Calculated properties

* tetragonal BeCd₃Te₄ (I4̄2m, tetragonal): r2SCAN+rVV10 and r2SCAN (remark: signs depend on the cell's orientation) d14 -3.6 pC/N, d36 -1.6 pC/N
* trigonal ordered W₀.₇₅Mo₀.₂₅Se₁.₅S₀.₅ (P3m1, trigonal): r2SCAN+rVV10 and r2SCAN (remark: signs depend on the cell's orientation) d15 0.0 pC/N, d22 0.3 pC/N, d31 0.0 pC/N, d33 0.1 pC/N
* AlMo4S8 (F-43m): r2SCAN and HSE06 (remark: signs depend on the cell's orientation) d14 0.0 pC/N
* K3B6O10Cl (R3m): r²SCAN (remark: signs depend on the cell's orientation) d15 -2.5 pC/N, d22 -0.6 pC/N, d31 -2.6 pC/N, d33 8.5 pC/N